Pd<sub>4</sub>CuIn (C2/m) by r2SCAN → NN Pd–Cu separation 2.73 Å, NN Pd–In separation 2.74 Å
UV<sub>3</sub>O<sub>10</sub> (P-1) by r2SCAN+U → NN V–O separation 1.63 Å, NN U–O separation 1.77 Å
Ba8Al10O5(BO3)12 (P-1) by r2SCAN → NN B–O separation 1.34 Å, NN Al–O separation 1.72 Å, NN Ba–O separation 2.68 Å
KGdTa2O7 (P4/mmm) by r2SCAN → NN Ta–O separation 1.79 Å, NN Gd–O separation 2.61 Å, NN K–O separation 3.10 Å
LiCaMoO4Cl (P21/m) by r2SCAN → NN Mo–O separation 1.75 Å, NN Li–O separation 2.07 Å, NN Ca–O separation 2.26 Å, NN Li–Cl separation 2.62 Å
Na<sub>2</sub>Ga<sub>2</sub>Te<sub>3</sub>S (C2) by r2SCAN+rVV10 → NN Ga–S separation 2.29 Å, NN Ga–Te separation 2.61 Å, NN Na–S separation 2.76 Å
Ca<sub>2</sub>Pd<sub>4</sub>Ge<sub>3</sub> (Cmce) by r2SCAN → NN Pd–Ge separation 2.55 Å, NN Ca–Pd separation 2.98 Å
Pb<sub>5</sub>Mn<sub>3</sub>Cl<sub>16</sub> (Cm) by r2SCAN+U+rVV10 → NN Mn–Cl separation 2.52 Å, NN Pb–Cl separation 2.83 Å
Ba5Yb8Zn4O21 (I4/m) by r2SCAN → NN Zn–O separation 1.97 Å, NN Yb–O separation 2.24 Å, NN Ba–O separation 2.64 Å
TlBi5S8 (Cm) by r2SCAN+rVV10 → NN Bi–S separation 2.71 Å, NN Tl–S separation 3.04 Å
Y<sub>4</sub>Ni<sub>4</sub>Ga (C2/m) by r2SCAN → first-neighbor distance r(Ni–Ni) 2.44 Å, NN Ni–Ga separation 2.45 Å, NN Y–Ni separation 2.85 Å
La<sub>2</sub>YTaO<sub>7</sub> (Cmcm) by r2SCAN → NN Ta–O separation 1.98 Å, NN Y–O separation 2.33 Å, NN La–O separation 2.35 Å
Co<sub>2</sub>PdP (Cmcm) by r2SCAN → NN Co–P separation 2.22 Å, NN Pd–P separation 2.37 Å
Zr6CrTe2 (P-62m) by r2SCAN → NN Zr–Cr separation 2.67 Å, NN Zr–Te separation 3.00 Å
HfSbSe<sub>4</sub> (C2/m) by r2SCAN+rVV10 → NN Hf–Se separation 2.67 Å, NN Sb–Se separation 2.75 Å
Ba<sub>5</sub>Zn<sub>6</sub> (Cmmm) by r2SCAN → first-neighbor distance r(Zn–Zn) 2.52 Å, NN Ba–Zn separation 3.41 Å
dicesium uranyl tetrachloride (Cs<sub>2</sub>UO<sub>2</sub>Cl<sub>4</sub>) (C2/m) by r2SCAN+rVV10 → NN U–O separation 1.78 Å, NN U–Cl separation 2.67 Å, NN Cs–O separation 3.19 Å
V<sub>2</sub>InC (P6<sub>3</sub>/mmc) by r2SCAN → NN V–C separation 2.03 Å, NN V–In separation 2.91 Å
La<sub>8</sub>PdGe<sub>2</sub> (C2/m) by r2SCAN → NN La–Pd separation 2.98 Å, NN La–Ge separation 3.19 Å
Pt5Ga2Al (Pbam) by r2SCAN → NN Pt–Al separation 2.52 Å, NN Pt–Ga separation 2.59 Å
Hf<sub>3</sub>NiPt<sub>2</sub>Zn<sub>3</sub> (P-62m) by r2SCAN → NN Ni–Zn separation 2.46 Å, NN Pt–Zn separation 2.69 Å, NN Hf–Pt separation 2.77 Å
Cs<sub>2</sub>Sc<sub>2</sub>HfSe<sub>6</sub> (C2/m) by r2SCAN+rVV10 → NN Hf–Se separation 2.68 Å, NN Sc–Se separation 2.71 Å, NN Cs–Se separation 3.53 Å
Nb<sub>4</sub>InC<sub>2</sub>O (P-6m2) by r2SCAN → NN Nb–C separation 2.16 Å, NN Nb–O separation 2.39 Å, NN Nb–In separation 3.05 Å
Ti<sub>2</sub>RuRh (P4/mmm) by r2SCAN → NN Ti–Rh separation 2.66 Å, NN Ti–Ru separation 2.66 Å